Computed values

Co₂NiPt₂ (Imm2) by PBEsol+DMFT → largest paramagnetic-state d-shell local moment at long times 1.218 Bohr magnetons, maximum equal-time d-shell moment 1.765 Bohr magnetons, mass enhancement m*/m 2.606
Fe2AlSe2 (I4/mmm) by PBEsol+DMFT → largest paramagnetic-state d-shell local moment at long times 2.319 Bohr magnetons, maximum equal-time d-shell moment 2.619 Bohr magnetons
IrV₂ (Fd3̄m) by PBEsol+DMFT → largest paramagnetic-state d-shell local moment at long times 0.129 Bohr magnetons, maximum equal-time d-shell moment 1.817 Bohr magnetons, mass enhancement m*/m 1.210
CoTi₈Zn₃ (P4/mmm) by PBEsol+DMFT → largest paramagnetic-state d-shell local moment at long times 0.303 Bohr magnetons, maximum equal-time d-shell moment 1.698 Bohr magnetons, mass enhancement m*/m 1.238